a-InGaZnO4 at a low density of 4.75 g/cm³, O atom (bonded to 1 In, 1 Ga and 1 Zn; 3.31 Å from the defect) at an O vacancy (charge +2; the missing O was bonded to 2 In, 1 Ga and 1 Zn; nearest metals Ga at 2.1 Å, In at 2.2 Å, In at 2.7 Å, Zn at 2.9 Å and Ga at 3.1 Å) by r2SCAN (remark: such values missed their lab check; a learned potential made the glass; includes a lasting rearrangement of the glass) => C_Q(¹⁷O) 6.89 MHz, quadrupole asymmetry parameter η 0.21